CsCl-type PdAl, neutral Pd vacancy (V$_\text{Pd}$), 32-atom cell, Al-rich by PBE (remark: doubtful: it includes the strain energy of another functional's geometry) -> defect formation enthalpy ΔH$_{f}$ -0.1 eV
face-centered cubic iridium, neutral Ir self-interstitial (Ir$_\text{i}$), 27-atom cell, from the pure elements by SevenNet-l3i5 (machine-learned potential) -> defect formation enthalpy ΔH$_{f}$ 8.7 eV
iron nickel boride FeNiB$_{2}$ (Pmn2$_{1}$, #31), neutral Fe vacancy (V$_\text{Fe}$), 32-atom cell, from the pure elements by optB88-vdW (remark: doubtful: it includes the strain energy of another functional's geometry) -> defect formation enthalpy ΔH$_{f}$ 1.4 eV
BaB$_{2}$S$_{4}$ (Cc, #9), neutral B vacancy (V$_\text{B}$) (3-fold site), 28-atom cell, from the pure elements by MACE-MPA-0 (machine-learned potential) -> defect formation enthalpy ΔH$_{f}$ 2.4 eV
NaLiGa$_{8}$ intermetallic (C2/m, #12), neutral Li self-interstitial (Li$_\text{i}$), 30-atom cell, from the pure elements by PBEsol -> defect formation enthalpy ΔH$_{f}$ -0.2 eV
Zn$_{4}$S$_{3}$Se (P3m1, #156), neutral Zn vacancy (V$_\text{Zn}$) (site 1 of 4), 32-atom cell, from the pure elements by LDA -> defect formation enthalpy ΔH$_{f}$ 3.8 eV
willemite-II trisilicon tetranitride (I$\bar{4}$3d, #220), neutral N vacancy (V$_\text{N}$), 28-atom cell, N-rich by PBE (remark: doubtful: it includes the strain energy of another functional's geometry) -> defect formation enthalpy ΔH$_{f}$ 5.0 eV
lead titanium tin oxide Pb$_{2}$TiSnO$_{6}$ (I4mm, #107), neutral O vacancy (V$_\text{O}$) (site 2 of 3), 30-atom cell, from the pure elements by MACE-MPA-0 (machine-learned potential) -> defect formation enthalpy ΔH$_{f}$ 3.2 eV
W$_{2}$SeTe$_{3}$ (P3m1, #156), neutral W self-interstitial (W$_\text{i}$), 24-atom cell, from the pure elements by LDA (remark: doubtful: it includes the strain energy of another functional's geometry) -> defect formation enthalpy ΔH$_{f}$ 3.7 eV
tantalum niobium phosphide TaNb$_{2}$P$_{3}$ (Cm, #8), neutral Nb vacancy (V$_\text{Nb}$) (site 2 of 4), 36-atom cell, from the pure elements by PET-OMat-S (machine-learned potential) -> defect formation enthalpy ΔH$_{f}$ 3.7 eV
Cd$_{3}$SeTe$_{2}$ (P3m1, #156), neutral Se vacancy (V$_\text{Se}$), 24-atom cell, from the pure elements by PBE -> defect formation enthalpy ΔH$_{f}$ 2.5 eV
indium gallium aluminum phosphide InGaAlP$_{3}$ (P3m1, #156), neutral Ga antisite on the P site (Ga$_\text{P}$) (next to 1 Al and 3 Ga), 24-atom cell, from the pure elements by PET-OMAD-S (machine-learned potential) -> defect formation enthalpy ΔH$_{f}$ 2.5 eV
tungsten molybdenum selenide WMoSe$_{4}$ (P$\bar{6}$m2, #187), neutral Se vacancy (V$_\text{Se}$) (next to 3 Mo), 24-atom cell, from the pure elements by optB86b-vdW (remark: doubtful: it includes the strain energy of another functional's geometry) -> defect formation enthalpy ΔH$_{f}$ 2.9 eV
iridium cobalt silicide IrCo$_{3}$Si$_{4}$ (R3, #146), neutral Co vacancy (V$_\text{Co}$), 32-atom cell, from the pure elements by PBEsol -> defect formation enthalpy ΔH$_{f}$ 1.4 eV
gamma-molybdenum monocarbide, neutral B interstitial defect (B$_\text{i}$), 36-atom cell, from the pure elements by PBE -> defect formation enthalpy ΔH$_{f}$ 0.4 eV
indium antimonide In$_{3}$Sb (Pm$\bar{3}$m, #221), neutral Sb antisite on the In site (Sb$_\text{In}$), 32-atom cell, Sb-rich by LDA -> defect formation enthalpy ΔH$_{f}$ 0.3 eV
tantalum tungsten molybdenum phosphide TaWMo$_{2}$P$_{4}$ (Amm2, #38), neutral W antisite on the Mo site (W$_\text{Mo}$) (site 1 of 2), 24-atom cell, from the pure elements by PBEsol -> defect formation enthalpy ΔH$_{f}$ 0.4 eV
galena (PbS) (Fm-3m), neutral Pb vacancy, 32-atom cell, S-rich by PBEsol -> defect formation enthalpy ΔH$_{f}$ 1.3 eV
AlMoB MAB phase, neutral Al vacancy (V$_\text{Al}$), 30-atom cell, from the pure elements by PET-OMAD-S (machine-learned potential) -> defect formation enthalpy ΔH$_{f}$ 1.3 eV
titanium tin selenide TiSn$_{3}$Se$_{8}$ (P$\bar{3}$m1, #164), neutral Sn vacancy (V$_\text{Sn}$) (site 2 of 2), 36-atom cell, from the pure elements by LDA (remark: doubtful: it includes the strain energy of another functional's geometry) -> defect formation enthalpy ΔH$_{f}$ 3.0 eV
NbZrSrBaO$_{6}$ (F$\bar{4}$3m, #216), neutral Sr antisite on the Ba site (Sr$_\text{Ba}$), 40-atom cell, from the pure elements by PBEsol -> defect formation enthalpy ΔH$_{f}$ 0.1 eV
titanium tungsten tantalum carbide TiWTaC$_{3}$ (Imm2, #44), neutral C vacancy (V$_\text{C}$) (site 3 of 3), 30-atom cell, from the pure elements by PBE (remark: doubtful: it includes the strain energy of another functional's geometry) -> defect formation enthalpy ΔH$_{f}$ 0.0 eV
Cu$_{2}$Al$_{3}$ intermetallic (P$\bar{1}$, #2), neutral N interstitial defect (N$_\text{i}$), 35-atom cell, Cu-rich by r²SCAN (remark: doubtful: it includes the strain energy of another functional's geometry) -> defect formation enthalpy ΔH$_{f}$ -0.7 eV
magnesium zinc aluminum oxide MgZnAl$_{4}$O$_{8}$ (F$\bar{4}$3m, #216), neutral O vacancy (V$_\text{O}$) (next to 3 Al and 1 Zn), 28-atom cell, from the pure elements by PBE+D4 (remark: doubtful: it includes the strain energy of another functional's geometry) -> defect formation enthalpy ΔH$_{f}$ 5.8 eV